DFT results

With TPSS, we obtain for Ni2PtTaSi4 (Pm, monoclinic) a calculated electronic band gap of 0.0 eV.